First-principles data

compound; system; method; remark; quadrupole coupling eQVzz/h of ⁹¹Zr [MHz]
baddeleyite (ZrO₂); Oᵢ–Hf_Zr complex, charge +1, spin 1/2, about C1 symmetry, nucleus: Zr with 8 O at 2.10 to 2.30 Å, 2.19 Å from the atom with the most spin; PBEsol on HSE06 geometries; "this charge is never the stable one; the sign means little, as η is near 1"; 33.8